Formula & Symmetry & Theory & Remark & ΔH$_{mix}$ from the I41/amd end members Sn and Ge [meV/atom] \\
\hline
Sn$_7$Ge & I-42m & LDA & doubtful: it includes the strain energy of another functional's geometry & 12.70 \\